r²SCAN+rVV10 predicts that a vacuum-separated Hf$_{0.5}$Zr$_{0.5}$O$_2$ (100) slab containing 6 cation planes and constructed from the non-centrosymmetric orthorhombic structure (space group Pca2_1) (polar axis c, Hf and Zr in alternate planes, 1×2 cell, bare, doped with 2 N for O and 1 O vacancy per 51 Å² cell, dopants in the middle layers) (remark: not checked against measurements; the doped film is only metastable) has a layer-resolved mean bond-vector change on doping, cation layer 1 from the higher-E$_{vac}$ face of the pristine film of 0.31 Å, a layer-resolved mean bond-vector change on doping, cation layer 2 from the higher-E$_{vac}$ face of the pristine film of 0.40 Å, a layer-resolved mean bond-vector change on doping, cation layer 3 from the higher-E$_{vac}$ face of the pristine film of 0.40 Å, a layer-resolved mean bond-vector change on doping, cation layer 4 from the higher-E$_{vac}$ face of the pristine film of 0.10 Å, a layer-resolved mean bond-vector change on doping, cation layer 5 from the higher-E$_{vac}$ face of the pristine film of 0.03 Å and a layer-resolved mean bond-vector change on doping, cation layer 6 from the higher-E$_{vac}$ face of the pristine film of 0.01 Å.
r²SCAN+rVV10 predicts that EtOH adsorbed on bare amorphous HfO2 (molecular adsorption, coverage 0.84 nm⁻²) (remark: not checked against measurements; one small patch, and a learned potential made the glass; at best metastable, as a reacted form is lower in r2SCAN+rVV10) has an E$_{slab}$+ads − E$_{slab}$ − E$_{ads}$,free of -2.00 eV.
r²SCAN molecular dynamics predicts that one impact of a neutral 50 eV Ar atom on Si(100)-(2×1), with one Br on each dimer atom (incident at 30° from the normal, on a line that passes 1.79 Å from Br 2.1 Å above the top and 1.40 Å from Si at the top, slab at 0 K, depths below the host's highest atom, negative above it) (remark: one trajectory, not a mean) has a lattice kinetic energy of the slab at time 26.7 fs of 1.94 eV, a lattice kinetic energy of the slab at time 31.2 fs of 2.40 eV, a lattice kinetic energy of the slab at time 47.9 fs of 11.03 eV, a lattice kinetic energy of the slab at time 192.5 fs of 10.47 eV, a lattice kinetic energy of the slab at time 322.7 fs of 15.96 eV and a lattice kinetic energy of the slab at time 418.1 fs of 11.35 eV.
ωB97M-V/C-PCM//B3LYP-D4 gives the aqueous oxidation of the Si-H bond of Si-H at a corner of a ten-atom cage cut from silicon and capped with H, as on a (111) face (a cluster model of silicon) by H2O2 with F⁻ (1 mol dm⁻³ preassociated etchant, 3 further water molecules treated explicitly, oxidation in more than one elementary step) (remark: this method missed its lab check) a Gibbs free energy barrier at 25 °C (largest rise from the reactants or any preceding minimum) of 127.6 kJ mol⁻¹ and a log10(k$_{Eyring}$/s⁻¹) per bond at 25 °C with 1 mol/L pre-associated etchant of -9.6.
RPBE//rev-vdW-DF2 predicts that the reaction Rh(acac)(CO)2* → Rh(CO)2* + acac* on Rh(111) precovered with 7.6 CO per nm² (1.57 nm² cell, acac: acetylacetonate) (remark: the barrier may be far too high, as the path may not begin at the reactant's lowest pose; the barrier may be far too high, as the top wasn't joined to the reactant; no saddle, as the path falls straight to the products) has a maximum energy along the proposed reaction path, relative to the gas-phase reactant of 2.88 eV.
r²SCAN+rVV10//rev-vdW-DF2 gives the reaction C2H6* → C2H5* + H* on W(110) (remark: not checked against measurements) a reaction energy E$_{rxn}$, non-interacting separate adsorbates of -1.10 eV.
harmonic transition-state theory on optB88-vdW//rev-vdW-DF2 gives Ta(CH$_3$)$_2$(NH)Cl* → Ta(CH$_3$)$_2$Cl* + NH* on the N-terminated ε-TaN(10-11) surface (remark: the same calculation in rev-vdW-DF2 missed its lab check on barriers) a log10 of the forward rate constant in s⁻¹ at 200 °C of 3.8, a log10 of the forward rate constant in s⁻¹ at 300 °C of 5.4, a log10 of the forward rate constant in s⁻¹ at 400 °C of 6.5 and a log10 of the reverse reaction rate per site in s⁻¹ at unit coverages and 300 °C of 7.6.
LAK on r²SCAN geometries gives a Zn atom (bonded to 4 O; to 5 O without the defect; 3.31 Å from the defect) at interstitial H (charge -1; as a hydroxyl; nearest metals Zn at 2.5 Å, Zn at 2.7 Å, In at 2.7 Å, In at 3.0 Å and In at 3.0 Å) in amorphous In-Zn-O with In:Zn = 2:1 (remark: such values missed their lab check; a learned potential made the glass; the structure isn't a minimum in HSE06; it may ionize in a larger cell; metals trap two of the electrons, and in HSE06 such forms are almost never as stable as charge +1; includes a lasting rearrangement of the glass) a C_Q(⁶⁷Zn) of -24.8 MHz.
LAK on r²SCAN geometries predicts that an O atom (bonded to 1 Ga and 2 Zn at 1.86 to 1.94 Å) in amorphous Ga-Zn-O with Ga:Zn = 1:2 (defect-free quenched configuration #7) (remark: such values missed their lab check; a learned potential made the glass) has a C_Q(¹⁷O) of 4.65 MHz.
LAK on r²SCAN geometries predicts that a Ga atom (bonded to 4 O at 1.81 to 1.95 Å) in amorphous In-Ga-O with In:Ga = 1:2 (defect-free quenched configuration #6) (remark: such values missed their lab check; a learned potential made the glass) has a C_Q(⁷¹Ga) of -22.8 MHz.
HSE06//r²SCAN+rVV10 gives the reaction HCl(g) → HCl(surface, split or whole) on (10-10) face of β-Si$_3$N$_4$ (4.5 NH$_2$ + 4.5 NH per nm²) after adsorption of 4.5 HCl per nm² (surface area of 1.32 nm² per cell) (remark: not checked against measurements) a mean energy of reaction for building up this coverage from zero of -1.03 eV and a coverage-averaged reaction energy, 3.0 nm⁻² → this coverage of -0.97 eV.
r²SCAN predicts that an O atom (bonded to 2 In and 2 Zn; 3.88 Å from the defect) at an O vacancy holding one H (charge -1; as H on metal; the missing O was bonded to 2 In and 2 Zn; nearest metals Zn at 1.9 Å, In at 2.1 Å, In at 2.3 Å, Zn at 2.7 Å and Zn at 3.2 Å) in amorphous In-Zn-O with In:Zn = 1:2 (remark: not checked against measurements; a learned potential made the glass; it may ionize in a larger cell; metals trap two of the electrons, and in HSE06 such forms are almost never as stable as charge +1; without the cell's charged background, about 0.2 eV higher per unit of positive charge; with the core hole its sign may differ) has an initial-state oxygen 1s core-electron binding energy minus its mean value in the film without defects of 0.62 eV and an O 1s binding energy shift in the initial-state approximation, relative to the same atom without the defect of 0.03 eV.